First-principles data

MnSeAt in Pmmn
functional: r2SCAN+rVV10
computed whole band gap of the insulating spin: 1.55 eV

CuNiO2 in P63/mmc
functional: r2SCAN+U
computed whole band gap of the insulating spin: 2.86 eV

PaHSBr in R3m
functional: r2SCAN+rVV10
computed whole band gap of the insulating spin: 3.15 eV

Cu4TlF7 in Immm
functional: DFT-r2SCAN
computed whole band gap of the insulating spin: 2.50 eV

PuNp2Sr3N6 in C2/m
functional: DFT-r2SCAN
computed whole band gap of the insulating spin: 1.66 eV

V2Se3 in P-1
functional: DFT-r2SCAN
computed whole band gap of the insulating spin: 0.78 eV

Ag3CaF12 in R-3c
functional: DFT-r2SCAN
computed whole band gap of the insulating spin: 2.40 eV

VCrK2N4 in I-4
functional: DFT-r2SCAN
computed whole band gap of the insulating spin: 1.44 eV

Pu2PbKCl8 in Pmmm
functional: r2SCAN+rVV10
computed whole band gap of the insulating spin: 4.68 eV

V2MnNa2Se6 in C2/m
functional: DFT-r2SCAN
computed whole band gap of the insulating spin: 1.33 eV

Sn3CaBa4O12 in Im-3m
functional: DFT-r2SCAN
computed whole band gap of the insulating spin: 3.98 eV

Am6CrSi2S14 in P3
functional: DFT-r2SCAN
computed whole band gap of the insulating spin: 2.27 eV